Calculated properties

Compound; Symmetry; System; Theory; Remark; Activation energy of diffusion at a fixed vacancy concentration [eV]
NbC; Fm-3m; Zn migration by the vacancy mechanism, on C's site, paired with a vacancy of C; PBEsol on r²SCAN geometries; "the same calculation in r2SCAN missed its lab check; the ideal crystal is unstable in this method"; 2.75